Calculated properties

r²SCAN predicts that Al3Sc [Pm-3m] (L12 structure, under a constant hydrostatic tension of 2 GPa, in tension along [111], other stresses relaxed, stress and strain counted from the hydrostatic state) has an interatomic distance for the most elongated Al–Al neighbor pair under 12.5% tensile strain of 3.145 angstrom, an interatomic distance for the most elongated Al–Al neighbor pair under 15% tensile strain of 3.195 angstrom, an interatomic distance for the most elongated Al–Al neighbor pair under 17.5% tensile strain of 3.244 angstrom, an interatomic distance for the most elongated Al–Al neighbor pair under 20% tensile strain of 3.295 angstrom and an interatomic distance for the most elongated Al–Al neighbor pair under 22.5% tensile strain of 3.345 angstrom.
r2SCAN with semicore states gives a Ga atom (bonded to 4 O at 1.82 to 1.89 Å) (the lower in coupling of 2 such) in amorphous Ga-Zn oxide (Ga:Zn = 1:5) (defect-free, quenched sample 5) (remark: such values missed their lab check; a learned potential made the glass) a quadrupole interaction constant C_Q of the ⁷¹Ga nucleus of -14.0 MHz.
r2SCAN+rVV10 predicts that a shorted capacitor of tetragonal (P42/nmc) Hf0.5Zr0.5O2 (100) between O-ended IrO2(100) electrodes (8 cation planes thick, ordered alloy, clamped to the polar phase's lattice, pseudocubic indices, fourfold axis in the plane along the polar phase's long axis, rutile IrO2 strained to fit the film, abrupt single-domain model, at the narrower of its two interfaces) (remark: not checked against measurements; an electrode reconstructed; the film reconstructed here) has a distance between the film's outermost cation plane and the first electrode plane of 1.60 angstrom, an interface-plane rumpling on the electrode side of 0.66 angstrom, a QTAIM charge per unit area on the closer half of the electrode of -1.33 e/nm², a mean Bader charge on the outermost oxygen atoms of the film of -1.13 e and a signed distance from the film's outermost cation plane to its outermost oxygen atom (outward positive) of 1.54 angstrom.
DD-RSH-CAM gives interstitial K in trigonal LiNbO3 (remark: the guest may have taken a host atom's site) a nearest-neighbour K–O distance, charge state +1 of 2.33 angstrom and a nearest-neighbour K–O distance, charge state 0 of 2.33 angstrom.